Task: estimate the SCAN result for MgS (P42/mnm).
Answer: calculated smallest direct gap 4.092 eV

Q: What does r²SCAN give for ZrS2 (C2/m)?
A: The calculated smallest direct gap is 1.461 eV.